formula & symmetry & functional & onset of direct absorption at 1 per μm [eV] & calculated onset above band gap [eV] & onset of direct absorption at 10 per μm [eV] & direct absorption at 589 nm [per μm] & efficiency of an ideal solar cell 0.5 μm thick by direct absorption [%] \\
\hline
RhNaCl$_4$ & C2/c & r2SCAN+rVV10 shifted to the HSE06 gap & 3.45 & 0.10 & 3.61 & 0.00 & 1.4 \\
beta-Ca$_2$(SO$_4$)$_2$·H$_2$O & - & r2SCAN shifted to the HSE06 gap & 8.23 & 0.58 & 8.84 & 0.00 & 0.0 \\
Mn$_3$Cs$_2$S$_4$ & Ibam & r2SCAN+rVV10 shifted to the HSE06 gap & 3.61 & 0.19 & 4.06 & 0.00 & 0.9 \\
In$_2$Mg$_2$NaCl$_7$ & C2/m & r2SCAN+rVV10 shifted to the HSE06 gap & 4.25 & 0.08 & 4.33 & 0.00 & 0.0 \\
Zn2BeO3 & Imm2 & r2SCAN shifted to the HSE06 gap & 3.63 & 0.06 & 4.54 & 0.00 & 0.7 \\
Ti$_3$La$_2$O$_9$ & P2$_1$ & r2SCAN shifted to the HSE06 gap & 4.62 & 0.22 & 5.23 & 0.00 & 0.0 \\
C13H11BrN2O3S & P21 & r2SCAN+rVV10 shifted to the HSE06 gap & 2.95 & 0.00 & 2.95 & 0.00 & 5.3 \\
WZrBaO$_6$ & P$\bar{3}$1c & r2SCAN shifted to the HSE06 gap & 5.21 & 0.29 & 5.39 & 0.00 & 0.0 \\
MoPbLiF$_6$ & P$\bar{3}$1c & r2SCAN+U shifted to the HSE06 gap & 4.03 & 0.21 & 6.04 & 0.00 & 0.0 \\
Cu$_3$CoO$_6$H$_6$Cl$_2$ & P2$_1$ & r2SCAN+U shifted to the HSE06 gap & 3.55 & 0.02 & 3.85 & 0.00 & 1.1 \\
ScCuKCl$_6$ & C2 & r2SCAN+rVV10 shifted to the HSE06 gap & 3.13 & 0.25 & 3.86 & 0.00 & 1.3 \\
FeAl(BO3)2 & R-3 & r2SCAN+U shifted to the HSE06 gap & 3.91 & 0.10 & 4.09 & 0.00 & 0.1 \\
PbSrBa$_2$S$_4$ & Imma & r2SCAN shifted to the HSE06 gap + SOC & 2.87 & 0.04 & 3.30 & 0.00 & 6.0 \\
CrMgSi$_2$O$_6$ & C2/c & r2SCAN+U shifted to the HSE06 gap & 3.23 & 0.07 & 6.97 & 0.00 & 1.8 \\
CH3CeO7S & P43 & r2SCAN+U shifted to the HSE06 gap & 5.39 & 0.73 & 7.23 & 0.00 & 0.0 \\
Al$_2$La$_4$O$_9$ & P2$_1$/c & r2SCAN shifted to the HSE06 gap & 6.11 & 0.26 & 6.44 & 0.00 & 0.0 \\